Calculations on a neutral Nb-on-Ta antisite defect (NbTa) in TaNbC2 (#25) (relative to the pure elements, supercell of 32 atoms) with DFT (PBE) (remark: doubtful: it includes the strain energy of another functional's geometry) yield a defect formation energy of 0.09 eV.
Calculations on the (010) surface plane of sinoite (disilicon dinitride oxide) (8.3 Å thick) with r2SCAN meta-GGA yield a surface energy of 2.29 J/m2.
With PBE+D3(BJ), we obtain for BiSbSe2Te (#160) an elastic constant C13 of 26.26 GPa, an elastic constant C33 of 47.83 GPa, an elastic constant C44 of 33.09 GPa and a Poisson's ratio (Hill average) of 0.243.
With DFT (PBEsol), we obtain for a Bi-on-Sr substitution (BiSr) in SrGaGeH (#156) (1-in-9 replacement) a substitution energy of 3.80 eV.